Simulation summary

Calculations on Ba2 Se1 Te1 in P4/nmm with HSE06 yield a computed direct gap Eg,dir of 2.358 eV.
With RPA@r²SCAN, we obtain for Ni4ZnGaN2 in P-6m2 a ΔEf of 0.21 eV atom⁻¹.
With SevenNet-l3i5 (machine-learned potential), we obtain for perovskite-type Mn4C an aggregate compressional wave velocity VP of 5.008 km/s, a polycrystalline transverse sound velocity of 3.110 km/s and a Debye temperature from elastic wave velocities of 463.6 K.
Calculations on LaScAl2O6 in R32 with PBEsol yield a density of 5.436 g cm⁻³, a mean distance to the closest neighbouring atom of 1.958 angstrom, an a-axis length of 5.247 angstrom, a length of lattice vector c of 12.83 angstrom and a mean Sc-site bond distance (CN = 3) of 2.097 angstrom.